First-principles data

compound	symmetry	case	method	remark	result
YSi₂TaO₈	I4̄	neutral O vacancy defect (site 1 of 2), 24-atom cell	PBE0@PBE	doubtful	theoretical largest energy gap near the Fermi level 3.147 eV
PtNiCu₂(010) slab	C2/m	3.9 Å film	optB88-vdW	-	electronic density of states near the Fermi level (within about 0.2 eV) 0.916 states/eV per atom; spin polarisation near the Fermi level -47.66 %; largest atomic spin magnetic moment 0.700 μ_B